When a neutral Mg interstitial in D019 Mg3Y (24-atom cell) is calculated with HSE, the electronic DOS in a window of about ±0.4 eV centered on the Fermi energy is 0.520 states/eV per atom.
We ran SCAN+rVV10 on neutral antisite Sc on the Sb sublattice (site 3 of 3) in Sb3 Sc1 Se6 in #1 (30-atom cell, from the pure elements) (remark: doubtful: it includes the strain energy of another functional's geometry) and found that its ΔE_f is -4.08 eV.
When Cl6 Fr2 Pt1 in #225 is calculated with BEEF-vdW, the calculated largest gap near E_F is 2.040 eV and the calculated energy separation between the highest filled and lowest empty states is 2.040 eV.
When Ag1 La1 Pd1 Sn2 (100) in #129 (4.6 Å film) is calculated with MACE-MPA-0 (machine-learned potential), the surface energy γ is 0.79 J/m^2.
When neutral antisite Sb on the Al sublattice (site 3 of 6) in Al6 As1 Sb5 in #8 (48-atom cell, from the pure elements) is calculated with GGA-PBEsol (remark: doubtful: it relaxed to a cell whose proportions differ from the given one's by over 8%), the ΔE_f is 1.68 eV.
We ran SCAN on Hf1 S2 Se2 Ti1 in #6 and found that its electronic DOS in a window of about ±0.4 eV centered on the Fermi energy is 0.114 states/eV per atom.
We ran r²SCAN on B3 V1 (11-20) in #166 (4.4 Å film) and found that its electronic DOS in a window of about ±0.2 eV centered on the Fermi energy is 0.316 states/eV per atom.
We ran GGA-PBEsol on As1 Mg1 Pd2 in #62 and found that its electronic DOS in a window of about ±0.4 eV centered on the Fermi energy is 0.328 states/eV per atom.
When Al2 As3 Ga1 (11-20) in #156 (8.0 Å film) is calculated with GGA-PBEsol, the calculated minimum direct energy gap is 1.357 eV.
When stannite-type copper cadmium tin selenide is calculated with HSE, the calculated energy separation between the highest filled and lowest empty states is 0.620 eV.
When Co2 Ni1 Pd2 in #160 is calculated with GGA-PBEsol, the V/N is 12.3 A^3/atom.
When a neutral S-on-W antisite in K3WS4 in I-43m (32-atom cell, from the pure elements) is calculated with r2SCAN-L (remark: doubtful: it includes the strain energy of another functional's geometry), the ΔE_f is 2.88 eV.